Simulation summary

Within LDA, CuAu-ordered Ga2AsSb (P-4m2) (on the lattice of Al2AsSb) (remark: doubtful) is found to have a C44 of 44.85 GPa, a Poisson's ratio (Voigt–Reuss–Hill average) of 0.251, an aggregate compressional wave velocity VP of 4.407 km s⁻¹, a transverse acoustic velocity vT in polycrystalline form of 2.540 km s⁻¹ and a Debye temperature from elastic constants of 286.2 K.

tetragonal HfSi5N8 (I-4) was studied in PET-MAD-S 1.6 (machine-learned potential), where its C44 equals 138.6 GPa.